First-principles data

Within r2SCAN, RbC3O3N7 [Pca21, #29] is found to have a r2SCAN Eg w/o SOC of 2.50 eV.

LiPb2CeS4 [P2/m] was studied in r2SCAN, where its distance to the convex hull equals 49 meV per atom, its crystal binding energy relative to isolated atoms equals 4.20 eV per atom and its volumetric mass density equals 5.76 g/cc.

MgV2(PO4)2(OH)2 [P-1] was studied in r2SCAN+U, where its net spin moment equals 0.00 μ_B/atom.

Fe2RhPd2 [C2/m] was studied in r2SCAN, where its worst-axis ρ0λ equals 12.9 ×10⁻¹⁶ Ω m² and its spin polarisation of the current equals 55 %.

Within r2SCAN+rVV10, NiBaSb [P213, #198] is found to have a mean Ba Bader volume of 28.3 Å³, a mean Ni Bader volume of 19.6 Å³ and a mean Sb Bader volume of 33.2 Å³.

Within r2SCAN+U, angelellite (Fe4O11As2) is found to have a linear pressure coefficient of Eg of -11.7 meV/GPa, a calculated ∂Eg/∂(ln V) of 1.50 eV, a calculated direct band gap deformation potential ∂Eg,dir/∂ln V of 1.17 eV, a relative change in magnetic moment per unit volumetric strain, (dM/M)/(dV/V) of 0.08 and a K of 128 GPa.

Within r2SCAN with spin–orbit coupling, Ag5YTe4 [Immm, #71] is found to have a spin-splitting energy ΔE (VB) of 0.00 meV, a coefficient α of the SOC-induced valence-band spin splitting of 0.00 eV Å, a CB spin splitting of 0.00 meV and a CB spin-splitting coefficient α of 0.00 eV Å.

Within r2SCAN, ordered Rb1.5K0.5TcO4 [P-3m1, #164] is found to have a net spin moment of 0.14 μ_B/atom.

Zn2PdTi3 [Pmmm, #47] was studied in r2SCAN, where its Fermi-level DOS projected onto Ti 3d orbitals (per eV per Ti atom) equals 0.94, its Fermi-level DOS projected onto Pd 4d orbitals (per eV per Pd atom) equals 0.22 and its Fermi-level DOS projected onto Zn 3d orbitals (per eV per Zn atom) equals 0.017.

Ga2MnZr [P4/mmm, #123] was studied in r2SCAN, where its mean Zr Bader volume equals 15.0 Å³, its mean Mn Bader volume equals 14.9 Å³ and its mean Ga Bader volume equals 18.8 Å³.

Ir3Y2Ge5 [Ibam, #72] was studied in r2SCAN, where its Fermi-level DOS projected onto Y 4d orbitals (per eV per Y atom) equals 0.42, its Fermi-level DOS projected onto Ir 5d orbitals (per eV per Ir atom) equals 0.34, its Fermi-level DOS projected onto Ge 4s orbitals (per eV per Ge atom) equals 0.033 and its Fermi-level DOS projected onto Ge 4p orbitals (per eV per Ge atom) equals 0.23.

IrCo3Sc4 [Pmmm, #47] was studied in r2SCAN (remark: metallic, and in good metals electrons carry most of the heat), where its bulk/shear modulus ratio equals 1.61, its vl equals 5.42 km s⁻¹, its shear sound velocity equals 3.16 km s⁻¹, its vm equals 3.51 km s⁻¹, its Debye temperature (ΘD) equals 416 K and its minimal lattice thermal conductivity (k_min) equals 1.0 W/mK.

Within r2SCAN+rVV10, C10H6Cl2O2 [P212121, #19] is found to have a formation enthalpy of -0.23 eV per atom.

Within r2SCAN, Rh2Ru [I4/mmm, #139] is found to have a σ_abs/V for a small spherical nanoparticle in water at λ = 400–700 nm of 5.8 μm²/μm³ and a σ_abs/V for a small spherical nanoparticle in water at λ = 700–1350 nm of 1.4 μm²/μm³.

Ga2AuAgSr [Imm2, #44] was studied in r2SCAN, where its Ag 4d electron count per atom (filled states) equals 9.8, its occupied Ag 4d band centre relative to EF equals -5.12 eV, its Au 5d electron count per atom (filled states) equals 9.7, its occupied Au 5d band centre relative to EF equals -4.85 eV, its Ga 4s electron count per atom (filled states) equals 1.3 and its occupied Ga 4s band centre relative to EF equals -6.41 eV.

C3H18N3Na3O9S3 [R-3, #148] was studied in r2SCAN+rVV10, where its electron band mass equals 20.00 mₑ.